Compound & System & Method & Remark & Result \\
\hline
thermal ALD of RuSi on Ru/Si-terminated CsCl-type RuSi(110) from Ru(chd)(CO)3, then SiH2I2 & doses: 10 Pa for 2 s then 100 Pa for 10 s, with 5 s purges, chd: 1,3-cyclohexadiene & a mean-field microkinetic model on optB88-vdW//rev-vdW-DF2 (worse than guessing on published processes) & this model missed its lab check; growth from the precursor alone may be false; the model has no sink for the precursor's carbon, so any that stays limits growth; some by-products' volatility is assumed; no growth of RuSi, with solid SiC favoured; that may be false, as this functional puts deposition too far uphill; not yet steady & net growth per cycle of ruthenium at a deposition temperature of 100 °C 0.00 atoms/nm²; net growth per cycle of silicon at a deposition temperature of 100 °C 0.00 atoms/nm² \\
thermal ALD of Ru on Ru(0001) from Ru(Me-amd)2(CO)2, then O2, then NH3 & doses: 10 Pa for 2 s then 100 Pa for 10 s then 100 Pa for 10 s, with 5 s purges, Me-amd: N,N'-dimethylacetamidinate & a mean-field microkinetic model on r2SCAN+rVV10//rev-vdW-DF2 (worse than guessing on published processes) & this model missed its lab check; the model has no sink for the precursor's carbon, so any that stays limits growth; self-limited growth, with solid C favoured & net growth per cycle of ruthenium at a deposition temperature of 200 °C 1.9 atoms/nm² \\